DFT results

Calculations on TlFeSe2 (C2/m) with HSE (remark: not the ground state; doubtful) yield a DOS near EF (about ±0.2 eV) of 0.375 states/eV per atom.